Simulation summary

According to r2SCAN, rhombohedral calcium arsenide Ca2As (R-3m, #166) has a mass per unit volume of 2.32 g/cm3, an energy relative to the most stable decomposition products of 150 meV atom⁻¹, a cohesive energy of 3.36 eV atom⁻¹ and a DOS(EF) of 0.56 per eV per atom. According to r2SCAN, tetragonal scandium ruthenium silicide ScRu2Si2 (I4/mmm, #139) has a mass per unit volume of 6.43 g/cm3, an energy relative to the most stable decomposition products of 26 meV atom⁻¹, a cohesive energy of 6.04 eV atom⁻¹ and a DOS(EF) of 0.48 per eV per atom.